Q: What does HSE give for MgSc2Sn2 (P4/mbm)?
A: The electronic density of states near the Fermi level (within about 0.4 eV) is 0.345 states/eV per atom.

Q: What does r²SCAN+SOC give for the neutral copper vacancy in AgCu₆ (R3̄) (28 atoms per supercell)?
A: The electronic density of states near the Fermi level (within about 0.4 eV) is 0.298 states/eV per atom.

Q: What does r²SCAN+SOC give for sodium incorporated on the scandium sublattice in CrB-type ScSi (site fraction 1/14)?
A: The electronic density of states near the Fermi level (within about 0.4 eV) is 0.481 states/eV per atom.

Q: What does r²SCAN give for AgInSn (F4̄3m) (remark: doubtful)?
A: The electronic density of states near the Fermi level (within about 0.4 eV) is 0.319 states/eV per atom.

Q: What does SG4 give for titanium incorporated on the ruthenium sublattice in NaCl-type RuH (site fraction 1/16)?
A: The electronic density of states near the Fermi level (within about 0.4 eV) is 0.566 states/eV per atom.

Q: What does HSE give for a neutral Sc interstitial in Sc6Sb2P (P-62m) (27-atom cell)?
A: The electronic density of states near the Fermi level (within about 0.4 eV) is 0.629 states/eV per atom.

Q: What does MS1 give for indium incorporated on the palladium sublattice (next to 3 Ga and 6 La) in LaPdGa (P6̄2m) (x_In = 16.7%)?
A: The electronic density of states near the Fermi level (within about 0.4 eV) is 0.616 states/eV per atom.

Task: estimate the MS1 result for bismuth incorporated on the tin sublattice in a sheet of HfMoSn₂Se₈ (site fraction 1/6) (remark: doubtful: a reported test of magnetic order or of stability may not show what is said of it).
Answer: electronic density of states near the Fermi level (within about 0.4 eV) 0.240 states/eV per atom

Q: What does HSE give for MgTiTa (P4/nmm)?
A: The electronic density of states near the Fermi level (within about 0.4 eV) is 0.648 states/eV per atom, the polycrystalline shear modulus in the Voigt-Reuss-Hill approximation is 51.20 GPa, the E_Hill is 127.6 GPa, the C11 is 153.5 GPa, the C12 is 53.41 GPa and the C13 is 66.36 GPa.

Task: estimate the HISS+SOC result for tantalum incorporated on the niobium sublattice (site 2 of 3) in Nb₅Ir₇ (Pmm2) (x_Ta = 10%).
Answer: electronic density of states near the Fermi level (within about 0.4 eV) 0.609 states/eV per atom

Q: What does HSE give for Hf₃Pt₂NiAl₃ (P6̄2m)?
A: The electronic density of states near the Fermi level (within about 0.4 eV) is 0.229 states/eV per atom, the polycrystalline shear modulus in the Voigt-Reuss-Hill approximation is 92.72 GPa, the E_Hill is 235.0 GPa, the C11 is 283.8 GPa, the C12 is 99.81 GPa and the C13 is 127.2 GPa.

Task: estimate the DFT-LDA result for titanium incorporated on the chromium sublattice in AlB2-type CrB₂ (site fraction 1/8).
Answer: electronic density of states near the Fermi level (within about 0.4 eV) 0.708 states/eV per atom, near-EF spin polarization 10.37 %, total magnetic moment per cell 0.837 μB and maximum atom-resolved spin moment 0.559 μB

Q: What does GGA-PBEsol give for the neutral selenium vacancy (next to 6 Zr) in ZrTiCSe (P6̄m2) (32 atoms per supercell)?
A: The electronic density of states near the Fermi level (within about 0.4 eV) is 0.340 states/eV per atom.

Task: estimate the HSE result for a neutral F interstitial in Sc2IrO6 (P42/mnm) (36-atom cell) (remark: doubtful: the run may have ended in a false, metastable or unconverged electronic or spin state).
Answer: electronic density of states near the Fermi level (within about 0.4 eV) 0.235 states/eV per atom

Task: estimate the GGA-PBEsol result for a neutral native aluminum interstitial in Hf₂AlN (R3̄m) (28 atoms per supercell).
Answer: electronic density of states near the Fermi level (within about 0.4 eV) 0.423 states/eV per atom

Q: What does TM give for CrMn₂Si (Fm3̄m)?
A: The electronic density of states near the Fermi level (within about 0.4 eV) is 0.766 states/eV per atom.